Simulation summary

DFT (r2SCAN) predicts that the (112) surface of Y4Sb3O (I-42d) has an E_surf of 0.83 J/m^2.

DFT (r2SCAN) predicts that the IrNbSi(3 3 1) surface (#216) (remark: may be polar) has an E_surf of 2.57 J/m^2.

DFT (r2SCAN) predicts that the DyO4Pa(1 1 2) surface (#141) has an E_surf of 0.97 J/m^2.

DFT (r2SCAN) predicts that the (001) surface of Na2Zn3O2Se2 (C2/c) has an E_surf of 0.44 J/m^2.

DFT (r2SCAN) predicts that the CoLi7O16(1 1 1) surface (#12) has an E_surf of 0.59 J/m^2.

DFT (r2SCAN) predicts that the (21-30) surface of ThNi5 (P6/mmm) has an E_surf of 2.21 J/m^2.

r2SCAN+rVV10 gives the PtRuTe4(1 0 0) surface (#14) an E_surf of 0.62 J/m^2.

r2SCAN+rVV10 predicts that the ordered W0.5Mo0.5SeS(10-13) surface (#187) (remark: may be polar) has an E_surf of 1.20 J/m^2.

r2SCAN+rVV10 gives the Al13MgNaTe20(0 1 -1) surface (#1) (remark: perhaps lowered by a distortion) an E_surf of 0.34 J/m^2.

DFT (r2SCAN) predicts that the Na22S31Sb7(0 0 1) surface (#1) (remark: perhaps lowered by a distortion) has an E_surf of 0.23 J/m^2.

DFT (r2SCAN) predicts that the Al2Hg2S5(1 1 0) surface (#5) has an E_surf of 0.45 J/m^2.

DFT (r2SCAN) predicts that the La2O7RhTa(1 0 1) surface (#74) (remark: may be polar) has an E_surf of 1.08 J/m^2.

DFT (r2SCAN) predicts that the (113) surface of Mg5Pt11Ge2 (P4/mmm) has an E_surf of 1.57 J/m^2.

DFT (r2SCAN) predicts that the Al4Co3(0001) surface (#166) has an E_surf of 1.84 J/m^2.

DFT-PBEsol predicts that the (11-20) surface of Ac3Mg3Ni2Zn (P-62m) (another cut, no spin) has an E_surf of 0.94 J/m^2.

DFT (r2SCAN) gives the BiGeHf2LuPt3Sn(0 0 1) surface (#20) an E_surf of 1.65 J/m^2.

DFT (r2SCAN) gives the Ag2O(0 1 1) surface (#72) an E_surf of 0.73 J/m^2.

DFT (r2SCAN) predicts that the InMgPt(3 3 1) surface (#216) has an E_surf of 1.00 J/m^2.

r2SCAN+rVV10 predicts that the N3SbZn2(0 1 1) surface (#44) has an E_surf of 1.59 J/m^2.

DFT (r2SCAN) gives the AlDyGaO6Y(1 1 2) surface (#2) an E_surf of 1.55 J/m^2.

DFT (r2SCAN) gives the As4Be4Ge(1 1 1) surface (#215) (remark: perhaps lowered by a distortion) an E_surf of 0.59 J/m^2.

DFT (r2SCAN) gives the CuSbSc(11-20) surface (#160) an E_surf of 1.18 J/m^2.

DFT (r2SCAN) gives the AcBaNO3Si(1 1 1) surface (#14) an E_surf of 1.11 J/m^2.

DFT (r2SCAN) gives the Al2BRe3(3 1 0) surface (#213) an E_surf of 2.05 J/m^2.